DFT results

DFT (r2SCAN) gives Na2AgPtO4 (No. 10) a formation energy of -1.0 eV per atom.
r2SCAN+rVV10 gives Sc3Te4 (No. 160) a CIELAB lightness L* of 67, a redness (a*) of -4, a CIELAB yellow-blue coordinate b* of -3 and a CIELAB chroma C* of 5.
r2SCAN+rVV10 predicts that C28H16Cu2FeN12 (No. 2) has an average volume per atom of 11 A^3/atom.
DFT (r2SCAN) predicts that Li7NbN4 (No. 137) has a formation energy of -0.9 eV per atom.
DFT (r2SCAN) predicts that MnNi15Sn4 (No. 123) has a magnetization of 0.33 T and a spin polarization at the Fermi level of -48 %.
DFT (r2SCAN) gives Ba2SrAl2Sn2 (No. 71) a principal EFG component V_zz at the Sn site of -5.58 ×10²¹ V/m² and an EFG asymmetry parameter η at the Sn site of 0.53.
DFT (r2SCAN) gives LuP3O9 (Cc) a compression modulus of 39 GPa.
r2SCAN+rVV10 predicts that RbKMnS3 (No. 2) has a Bader volume averaged over Rb sites of 28.2 Å^3, a Bader volume averaged over K sites of 21.3 Å^3, a Bader volume averaged over Mn sites of 11.2 Å^3 and a Bader volume averaged over S sites of 34.8 Å^3.
DFT (r2SCAN) predicts that Sc4CoRh3 (No. 47) has a magnetic moment per atom of 0.0 Bohr magnetons per atom.
DFT (r2SCAN) predicts that Y2MgRh5Si2 (No. 127) has a principal EFG component V_zz at the Si site of -1.32 ×10²¹ V/m² and an EFG asymmetry parameter η at the Si site of 0.72.
r2SCAN+rVV10 gives C8H5Mn2NO8 (No. 2) a magnetic moment per atom of 0.0 Bohr magnetons per atom.
hybrid DFT (HSE06) predicts that Ag2MgF4 (Cmmm) has a theoretical smallest direct gap of 3.25 eV and a theoretical band gap with SOC of 2.85 eV.